ScAl7N8 [Cm], P on N's site, an ordered alloy, on the 2a site with 4 Al neighbours at a mean 1.94 Å
functional: DD-RSH-CAM
minimum P–N interatomic distance in charge state +6: 1.68 Å
magnitude of the P displacement from its lattice site for defect charge +6: 1.62 Å
minimum P–N interatomic distance in charge state +2: 1.84 Å
magnitude of the P displacement from its lattice site for defect charge +2: 0.37 Å
minimum P–Al interatomic distance in charge state +1: 2.26 Å
magnitude of the P displacement from its lattice site for defect charge +1: 0.05 Å

amorphous Al2O3 with 7.2 OH/nm², reaction O-H* + Hf(NMe2)4 → O-Hf(NMe2)3* + HNMe2 (Hf(NMe2)4 = tetrakis(dimethylamido)hafnium) at a full inhibitor layer of acetylacetone (enol) (bound by Hacac + OH* → C5H7O2* + H2O; 3.6 per nm²), 1.11 nm² surface unit cell, gas-phase pressure of 10 Pa
functional: transition-state theory on optB88-vdW//r²SCAN+rVV10
remark: not checked against measurements; from a constrained structure, not a true saddle; one patch of a glass that a learned potential made; the slab has a lower form; with estimated vibrations
log10 of the net rate per site in s⁻¹ at 150 °C, ignoring competing reactions: -16.4
log10 of the net rate per site in s⁻¹ at 250 °C, ignoring competing reactions: -14.3
log10 of the net rate per site in s⁻¹ at 350 °C, ignoring competing reactions: -12.8

p(2×2)-O/Ir(111) (0.25 ML, fcc hollow), surface Ir atom (bonded to 9 Ir, and to C of the adsorbate; 1.1 Å below the adsorbate-free surface's top heavy atom) beside reacted GaEt3 (split into C2H5Ga (on Ir and O), C2H5 (on O) and C2H5 (on Ir)), surface coverage 0.98 nm⁻²
functional: r²SCAN ΔSCF on r²SCAN+rVV10 geometries
remark: its lab check passed, but had no case like this; other products may be lower
Ir 4f7/2 XPS peak position on a Fermi-referenced binding-energy scale calibrated with one measured line: 60.31 eV
Ir 4f7/2 CLS relative to the substrate component: -0.50 eV
initial-state Ir 4f7/2 chemical shift referenced to the substrate signal: -0.60 eV
core-hole screening contribution to the Ir 4f7/2 BE shift relative to the substrate signal: 0.10 eV

α-quartz GeO2 [P3121], Cr on Ge's site
functional: r²SCAN
Cr site-projected magnetic moment inside the PAW augmentation sphere, defect charge -1: 2.55 μB

melt-quenched amorphous InGaZnO4 (quench rate 270 K/ps), Ga atom (with a share of the trapped electrons; neighbours O at 1.87, 1.89 and 1.96 Å; nearest metal In at 2.71 Å; 1.67 Å from the defect) at an O vacancy (charge 0; the missing O was bonded to 1 In and 2 Ga; nearest metals Ga at 1.7 Å, In at 2.0 Å, Ga at 2.1 Å, Ga at 3.0 Å and Zn at 3.3 Å)
functional: r²SCAN
remark: not checked against measurements; a learned potential made the glass; with the core hole its sign may differ
ΔEB(Ga 1s, initial state) with respect to the pristine-film Ga average: 0.07 eV
initial-state Ga 1s core-level shift (CLS) from the same atom's binding energy in the pristine structure: -0.07 eV

Ag at the Σ5 (310)[001] symmetric tilt grain boundary in fcc Cu, 1.24 solute atoms per nm²
functional: RPBE
remark: the same calculation in r2SCAN missed its lab check
ΔE_seg of the lowest-energy segregation site vs. the most stable bulk Cu site (negative = favourable): -0.66 eV

cleavage of the Si–C bond in SiF3-CH3, a molecular model of low-k organosilicate glass, by the F⁻ ion in water, no further explicit waters, etchant at 1 mol/L, associative path
functional: LC-ωPBE-D3(BJ)/SMD//B3LYP-D4
remark: this method missed its lab check; with so few waters the separated reactants lie too high, so the etchant seems too reactive
Gibbs free energy of the reactant complex relative to the separated reactants at 25 °C: 18.3 kJ mol⁻¹
free energy of the adduct intermediate relative to the isolated reactants at 25 °C: -78.0 kJ mol⁻¹

dried amorphous SiO2, with strained, exposed Si and 1.4 free OH per nm², O atom (bonded to C, and to Si of the surface) of intact adsorbed tBuCOOH, coverage 0.69 per nm²
functional: r²SCAN+rVV10
remark: one small patch, and a learned potential made the glass; the surface is metastable, as it has a lower form; at best metastable, as a reacted form is lower
bond distance R(O–C): 1.27 Å
adsorbate–surface O–Si bond length: 1.78 Å
vertical distance above the highest heavy atom of the adsorbate-free surface: 0.0 Å

isolated neutral Co–Tc atom pair, lowest state found, E(AB) − E(A) − E(B)
functional: scalar-relativistic Hartree-Fock
remark: not checked against measurements
interaction energy ΔE_int at 1.2 Å: 43.91 eV
interaction energy ΔE_int at 1.3 Å: 29.61 eV
interaction energy ΔE_int at 1.4 Å: 21.51 eV
interaction energy ΔE_int at 1.5 Å: 16.26 eV
interaction energy ΔE_int at 1.6 Å: 12.04 eV
interaction energy ΔE_int at 1.8 Å: 6.416 eV

amorphous HfO2 with 6.7 OH per nm², reaction MoO2Cl2 → MoO2Cl* + Cl* at a full inhibitor layer of ethanol (bound by EtOH + OH* → C2H5O* + H2O; 5.9 per nm²), 1.19 nm² cell, gas at 10 Pa
functional: transition-state theory on HSE06-D3(BJ)//r²SCAN+rVV10
remark: not checked against measurements; one patch of a glass that a learned potential made; the product can fall back, so it assumes a further step that takes 1 s; with estimated vibrations
log10 of the net rate per site in s⁻¹ at 250 °C, ignoring competing reactions: -16.9
log10 of the net rate per site in s⁻¹ at 400 °C, ignoring competing reactions: -16.2
log10 of the net rate per site in s⁻¹ at 550 °C, ignoring competing reactions: -15.8

gas-phase ligand exchange via proton transfer Rh(CH2CHCH2)3 + CH3CH(CH3)OH → Rh(CH3CH(CH3)O)(CH2CHCH2)2 + CH3CHCH2
functional: transition-state theory with Eckart tunneling on ωB97M-V//ωB97X-D3(BJ)
remark: this method missed its lab check on rates
decadic logarithm of the fraction of reactive collisions in the infinite-pressure limit at 100 °C: -15.0
decadic logarithm of the fraction of reactive collisions in the infinite-pressure limit at 200 °C: -13.3
decadic logarithm of the fraction of reactive collisions in the infinite-pressure limit at 300 °C: -12.2
decadic logarithm of the fraction of reactive collisions in the infinite-pressure limit at 400 °C: -11.4

isolated neutral Ar–Ru atom pair, lowest state found, E(AB) − E(A) − E(B)
functional: scalar-relativistic CCSD(T)
remark: not checked against measurements
interaction energy ΔE_int at 0.3 Å: 5613.7 eV
interaction energy ΔE_int at 0.35 Å: 3895.6 eV
interaction energy ΔE_int at 0.4 Å: 2704.6 eV
interaction energy ΔE_int at 0.45 Å: 1936.7 eV
interaction energy ΔE_int at 0.5 Å: 1427.4 eV
interaction energy ΔE_int at 0.6 Å: 824.3 eV